Q: What does DFT (PBEsol) give for the (001) surface plane of monoclinic O1 S2 Y2 (P2₁/c) (film thickness 6.7 Å)?
A: The ionization energy is 5.96 eV.

Q: What does HSE12 give for the (100) surface plane of tetragonal Al4 In1 P1 Sb4 (I-4) (film thickness 4.8 Å) (remark: doubtful)?
A: The ionization energy is 5.21 eV.

Q: What does r2SCAN meta-GGA give for the (110) surface plane of monoclinic La3 N1 P1 Sb1 (P2₁/m) (film thickness 11.5 Å)?
A: The ionization energy is 3.57 eV.

Task: estimate the HSE06 hybrid DFT result for the (100) surface of NaLi2CrO4 (I-42m) (12.5 Å film).
Answer: ionization energy 6.36 eV

Task: estimate the r2SCAN meta-GGA result for the (100) surface plane of monoclinic Ag1 Ni1 O2 (C2/m) (film thickness 10.4 Å).
Answer: ionization energy 5.36 eV

Task: estimate the HSE06+D3 result for a 2D sheet of trigonal F2 O6 P2 Zr1 (P-3m1) (3-layer slab).
Answer: ionization energy 9.24 eV

Q: What does vdW-DF3-opt1 give for a 2D sheet of monoclinic Ge1 Sb1 Se1 (C2/m) (2-layer slab)?
A: The ionization energy is 4.67 eV.

Task: estimate the optPBE-vdW result for the (100) surface plane of tetragonal As1 Mn1 O8 Y2 (I-4m2) (film thickness 3.5 Å).
Answer: ionization energy 5.54 eV

Q: What does MS0 give for a film, in (11-20) orientation, of Ac1 Na1 Te2 (~9 Å slab cut parallel to the {110} planes of the cubic parent structure)?
A: The ionization energy is 4.62 eV.

Task: estimate the HSE06 hybrid DFT result for the (11-20) surface plane of trigonal F6 Ge1 Li1 Rb1 (P312) (film thickness 10.4 Å).
Answer: ionization energy 8.29 eV

Task: estimate the vdW-DF-cx result for the (100) surface plane of tetragonal Ca2 H4 Pd1 (I4/mmm) (film thickness 3.5 Å).
Answer: ionization energy 4.28 eV

Task: estimate the WC result for the (100) surface of TaVO5 (P4/n) (13.6 Å film).
Answer: ionization energy 7.40 eV